Computed values

Crystal & Symmetry & System & measured & Theory & Remark & Enthalpy of formation [eV atom⁻¹] \\
\hline
TaNbAs2P2 & Cm & - & - & LDA & doubtful: it includes the strain energy of another functional's geometry & -0.66 \\
tetragonal perovskite SRO & I4/mcm, no. 140 & - & - & LDA & doubtful: it includes the strain energy of another functional's geometry & -2.37 \\
ScPd5I2 & I4/mmm, no. 139 & sheet, 1 layer & - & PET-OMAD-S (machine-learned potential) & doubtful: it includes the strain energy of another functional's geometry & -0.58 \\
HfZrCN & R3m, no. 160 & - & - & PBE & - & -1.38 \\
InGaSb2 & Cm, no. 8 & - & - & PBEsol & - & 0.00 \\
yttrium niobate & P2/c, no. 13 & - & - & PBEsol & doubtful: it includes the strain energy of another functional's geometry & -3.30 \\
Ga2In2AsSb3 & Cm, no. 8 & - & - & PET-OMat-S (machine-learned potential) & - & -0.15 \\
Pt2NiPdSi4 & Pm, no. 6 & - & - & PET-OMat-S (machine-learned potential) & - & -0.58 \\
delafossite InCuO2 & R-3m, no. 166 & - & - & MACE-MPA-0 (machine-learned potential) & - & -1.28 \\
LiAlSi2O6 & C2/c & - & formation enthalpy -730.1 kcal/mol (α spodumene, 298 K) & PBE & doubtful: it includes the strain energy of another functional's geometry & -2.74 \\
MgZn3Te4 & P63mc & - & - & PBE & - & -0.55 \\
NiSi2 & Fm-3m & - & formation enthalpy -87 kJ/mol & PBE & doubtful: it includes the strain energy of another functional's geometry & -0.31 \\
Mn3Ir & P63/mmc, no. 194 & - & - & PBE & - & -0.16 \\
CdZn3Se3Te & Cm & - & - & revPBE & doubtful: it includes the strain energy of another functional's geometry & -0.54 \\
Ca2NbTiO6 & P4/mmm & - & - & PBE & - & -3.04 \\
Ga2AlAs3 & Pm, no. 6 & - & - & PET-OMat-S (machine-learned potential) & - & -0.38 \\
Al2In2GaAs2Sb3 & Pm, no. 6 & - & - & PBEsol & - & -0.15 \\
TaWS3Se & C2/m, no. 12 & sheet, 1 layer & - & rev-vdW-DF2 & doubtful: it includes the strain energy of another functional's geometry & -0.93 \\
Zn2SiGeP4 & I-4, no. 82 & - & - & PBE & - & -0.28 \\
LaCu4Ni & Cmmm, no. 65 & - & LaCu4Ni (P6/mmm): formation enthalpy -93.3 kJ/mol (298 K) & LDA & - & -0.16 \\
IrPtGeSi & Pmc21, no. 26 & - & - & PET-OMAD-S (machine-learned potential) & - & -0.59 \\
tantalum digermanide & P6222, no. 180 & - & - & r²SCAN & doubtful: it includes the strain energy of another functional's geometry & -0.19 \\
Hf2SnS3Se3 & Cm, no. 8 & sheet, 1 layer & - & PET-OMat-S+D3(BJ) (machine-learned potential) & - & -1.03 \\
GaAl4As4Sb & R3m, no. 160 & - & - & optB88-vdW & doubtful: it includes the strain energy of another functional's geometry & -0.48 \\